Simulation summary

Crystal	Symmetry	Case	Theory	Remark	Result
SC16 GaAs	Pa-3	+2.25% biaxial strain in the (111) plane	bond-order (force field)	-	energy relative to the unstrained cell -1.859 meV/atom; mean in-plane stress, positive in tension 1.476 GPa
Pd1 Sb1 Sr1	P-6m2, No. 187	+3% uniaxial strain along [1-100]	r2SCAN	without LO-TO splitting	top optical phonon 185 cm-1
F1 In1 O3 Sr2	P4/nmm, No. 129	-	r2SCAN	-	lowest optical phonon at the zone centre (negative if imaginary) -40.81 cm⁻¹
Cl2 I4 Rb2 Zr1	C2/m, No. 12	+0.5% biaxial strain in the (001) plane	PBEsol	-	computed band gap 1.89 eV
Pd1 Se3 Te2	Pm, No. 6	-	HISS+SOC	-	density of states within about 0.4 eV of the Fermi level 0.182 states/eV per atom
Al1 B1 Ir4 Tl4	C2/m, No. 12	-	r2SCAN	-	volume 17.8 Å³/atom
CdHgSSe	P3m1	-	AK13	doubtful	mean electronic relative permittivity 6.979; long-wavelength refractive index (mean over directions) 2.642
Cd3 Mg2 S1 Te4	R3m, No. 160	-	PET-OMAD-S (machine-learned potential)	-	shear modulus (Hill average) 12.76 GPa; Young's modulus (Hill average) 34.64 GPa; elastic constant C11 60.64 GPa; elastic constant C12 31.03 GPa; elastic constant C13 28.57 GPa; elastic constant C33 66.27 GPa